Computed values

At the r2SCAN meta-GGA level, Y2WMoSi2C [Cm] (-1% [001] uniaxial strain) shows a lattice constant a of 11.03 Å, a lattice constant b of 3.852 Å, a lattice constant c of 7.060 Å, a density of 7.124 g/cm³, a mean distance to the nearest neighbour of 2.307 Å and a shortest distance from C to its first shell of neighbours of 1.995 Å.

At the HISS level, Sc4Sb2PSe [P4/mmm] (in the unit cell of Sc4As2PSe) shows a density of states within about 0.2 eV of the Fermi level of 0.185 states/eV per atom, a shear modulus (Hill average) of 71.92 GPa, a Young's modulus (Hill average) of 182.8 GPa, an elastic constant C11 of 314.8 GPa, an elastic constant C12 of 39.16 GPa and an elastic constant C13 of 43.62 GPa.

According to r²SCAN+D3(BJ), W3VS6Se2 [P3m1] (P = 1 GPa) has a lattice constant a of 3.191 Å, a lattice constant c of 24.60 Å, a density of 7.295 g/cm³, a mean distance to the nearest neighbour of 2.408 Å, a shortest distance from S to its first shell of neighbours of 2.332 Å and a longest distance from S to its first shell of neighbours of 2.409 Å.

According to r2SCAN meta-GGA, CrSn2O6 [P4_2/mnm] has an onset of strong absorption (10 per μm) of 1.497 eV, a reflectance at 589 nm of 12.77 %, a refractive index at 589 nm of 1.975, an extinction coefficient at 589 nm of 0.453, a refractive index at 193 nm of 1.951 and an extinction coefficient at 193 nm of 1.167.